DFT results

## Fe3AlTe2 in P63/mmc
r2SCAN meta-GGA results
remark: the magnetic order is undecided
max. atomic moment: 2.84 μ_B
magnetization: 0.69 T
absolute DOS spin polarization at EF: 22 %
energy of the lowest non-ferromagnetic order relative to the ferromagnetic state: 1 meV per magnetic atom

## La4IrCu2Si3HCl in P3m1
DFT (PBEsol) results
remark: the magnetic order is undecided
max. atomic moment: 0.09 μ_B
magnetization: 0.02 T
absolute DOS spin polarization at EF: 10 %

## Ca7LaCr7SiO32 in I222
r2SCAN+U results
remark: the magnetic order is undecided
max. atomic moment: 0.20 μ_B
magnetization: 0.02 T
energy of the lowest non-ferromagnetic order relative to the ferromagnetic state: 0.0 meV per magnetic atom

## Fe5B6 in Cmmm
r2SCAN meta-GGA results
max. atomic moment: 1.90 μ_B
magnetization: 1.22 T
absolute DOS spin polarization at EF: 44 %
energy of the lowest non-ferromagnetic order relative to the ferromagnetic state: 7 meV per magnetic atom

## Cu3Ir4O12 in Im-3
r2SCAN meta-GGA results
remark: the magnetic order is undecided
max. atomic moment: 0.43 μ_B
magnetization: 0.30 T
absolute DOS spin polarization at EF: 10 %
energy of the lowest non-ferromagnetic order relative to the ferromagnetic state: 0.0 meV per magnetic atom

## CsSr2GdSn12O16 in P3
r2SCAN meta-GGA results
remark: the magnetic order is undecided
max. atomic moment: 6.87 μ_B
magnetization: 0.13 T
energy of the lowest non-ferromagnetic order relative to the ferromagnetic state: 0.0 meV per magnetic atom

## RbGdIn8Ga2Te12 in C2
r2SCAN+rVV10 results
remark: the magnetic order is undecided
max. atomic moment: 7.04 μ_B
magnetization: 0.10 T
energy of the lowest non-ferromagnetic order relative to the ferromagnetic state: 0.0 meV per magnetic atom

## NiAg4O in I4/mmm
r2SCAN meta-GGA results
max. atomic moment: 1.26 μ_B
magnetization: 0.00 T
absolute DOS spin polarization at EF: 0.00 %
energy of the lowest non-ferromagnetic order relative to the ferromagnetic state: -62 meV per magnetic atom